| crystal | symmetry | case | functional | remark | result |
|---|---|---|---|---|---|
| Au3Mg2Zn | P-3m1 | - | PBEsol | - | incompressibility 106 GPa |
| PtSeTe | - | neutral vacancy on the Se sublattice (V_Se) (site 1 of 3) in a sheet, 36 atoms/cell | PBE | - | out-of-plane distance between the outermost atoms 14.24 Å; average nearest-neighbor outward relaxation at the defect site 0.078 Å; maximum host-atom displacement 0.199 Å |
| Sn4S4Te3Se | - | sheet | PET-OMAD-S (machine-learned potential) | doubtful: the cell and its end members may not have kept one structure | alloy formation energy referenced to the corresponding SnSSe and SnSTe sheets 2.264 meV atom⁻¹ |
| SnGeSb4Te8 | Cm | ultrathin sheet, 1 ML | HSE06@PBE | - | computed E_gap 0.42 eV |
| Sn3Ge3SeS2Te3 | Cm | (010) surface, d_slab = 12.4 Å | PBEsol | - | surface energy γ 0.30 J m-2 |
| Ga2AlAs3 | Imm2 | (100) surface, 4.0 Å film | PBEsol | - | surface energy γ 0.60 J m-2 |
| IrPt2PdSi4 | Pm | In substituting for Si (site 3 of 4), 1 in 16 | PBEsol | - | a 5.511 Å; lattice constant b 3.559 Å; lattice parameter c 6.043 Å; mean dopant–neighbour distance over the 8 closest atoms 2.714 Å; per-atom volume change ΔV/V0 1.710 % |
| wurtzite SiC | - | (10-10) surface, d_slab = 5.3 Å, hydrogen termination | PBEsol | - | film thickness t between the outermost non-hydrogen atom centers 3.506 Å; minimum pair distance r_min (H atoms omitted) 1.873 Å |